Calculated properties

| Compound | Case | Functional | Remark | Result |
|---|---|---|---|---|
| amorphous SiO<sub>2</sub> surface carrying 4.1 × 10¹⁴ OH/cm² | band of the rock of CH3 bonded to N (mixed with the rock of CH3 bonded to C; the lower in wavenumber of 2 such; 4 modes per cell) at the reacting site after the step O-H* + O-Hf(NEtMe)3* → (O)2Hf(NEtMe)2* + HNEtMe (earlier: Hf(NEtMe)4 binds at O-H and loses NEtMe as HNEtMe), 1.5 nm² cell | r2SCAN+rVV10 | not checked against measurements; one small patch, and a learned potential made the glass; the product may have lower forms | IR intensity per cell with the field normal to the surface 5.0 km/mol |
| H-terminated Si(100)-(2×1) (one H per dimer atom) | band of the rock of CH3 bonded to N (the 3rd highest in wavenumber of 3 such; 4 modes per cell) at the reacting site after the step Si-H* + HfCp(NMe2)3 → Si-Hf(C5H5)(NMe2)2* + HNMe2, 1.2 nm² cell | DFT-PBEsol | not checked against measurements; the product may have lower forms; rough, from few k-points | integrated IR absorption intensity per cell, summed over both in-plane polarisations 25 km/mol |
| hydroxylated (0001) surface of α-Al<sub>2</sub>O<sub>3</sub> at a bridging OH coverage of 15.3 nm⁻² | band of the O-H stretch of hydrogen-bonded OH bonded to two Al (one mode per cell) at the reacting site after the step O-H* + MoOCl4 → O-MoOCl3* + HCl, 1.4 nm² cell | rev-vdW-DF2 | not checked against measurements; the product may have lower forms | IR intensity per cell with the field normal to the surface 1.5 km/mol |
| AlN(10-10), with one F on each top Al and one H on each top N | band of the bend of NH bonded to three Al (12 modes per cell), 0.9 nm² cell | DFT-PBEsol | not checked against measurements; rough, from few k-points | integrated IR absorption intensity per cell, summed over both in-plane polarisations 2400 km/mol |